Task: estimate the r2SCAN result for a V_Si center in hafnon (hafnium silicate) (total magnetic moment 4 μB for q = +2 and 3 μB for q = +1, metastable configuration at q = +1) (remark: the same atoms are lower as another defect; this method missed its lab check).
Answer: transition level above valence band (+2/+1) 0.16 eV and transition level below conduction band (+2/+1) 5.84 eV

Task: estimate the rev-vdW-DF2 result for cyclo[CH(SiCl)CHCHCHCH]_ads → cyclo[CH(Si)CHCHCHCH]_ads + Cl_ads at the Co/Si-terminated CoSi₂(110) surface (remark: this method missed its lab check).
Answer: activation barrier from the adsorbed reactant 0.58 eV